[r²SCAN+rVV10] (111)-oriented β-PbF2 surface, top Pb atom (originally bonded to 7 F) carrying 1 TMEDA (TMEDA = tetramethylethylenediamine), 1.35 nm² surface cell: Bader atomic charge of Pb = 1.57 e, Q_Bader(ligands, total) = 0.13 e, displacement of the Pb atom away from the surface = 0.07 Å, shortest lead–surface bond length = 2.44 Å, number of surface atoms still bonded to the Pb atom = 5